First-principles data

According to r²SCAN, Mn₄CaSr₇Ge₈O₄S₂₄ (Cm, monoclinic) has a G-modulus of 20 GPa and a Young's modulus of 53 GPa.
According to r2SCAN+rVV10, Mg2In6Sn (P-1) has a G-modulus of 8 GPa and a Young's modulus of 23 GPa.
According to r²SCAN, NiTaB (P6̄2m, hexagonal) has a G-modulus of 148 GPa and a Young's modulus of 379 GPa.
At the r²SCAN level, PdVTi₂ (P4/mmm, tetragonal) shows a G-modulus of 54 GPa and a Young's modulus of 143 GPa.
According to r2SCAN+rVV10, Tl2Cu2ZrTe4 (C222) has a G-modulus of 13 GPa and a Young's modulus of 35 GPa.
According to r²SCAN, Pd3Bi2As (Cmc21) has a G-modulus of 26 GPa and a Young's modulus of 72 GPa.
According to r²SCAN, Sc₂RaO₄ (Pnma, orthorhombic) has a G-modulus of 71 GPa and a Young's modulus of 181 GPa.
At the r²SCAN level, In₂Sr₄N (I4₁/amd, tetragonal) shows a G-modulus of 26 GPa and a Young's modulus of 62 GPa.
At the GGA-PBEsol level, V2C (P-3m1) shows a G-modulus of 78 GPa and a Young's modulus of 210 GPa.
According to r2SCAN+rVV10, SnTi₃O₈ (P2, monoclinic) has a G-modulus of 93 GPa and a Young's modulus of 246 GPa.
According to r²SCAN, CuB2O4 (I-42d) has a G-modulus of 114 GPa and a Young's modulus of 284 GPa.
According to r²SCAN, SnAlMg₁₄ (P6̄m2, hexagonal) has a G-modulus of 19 GPa and a Young's modulus of 51 GPa.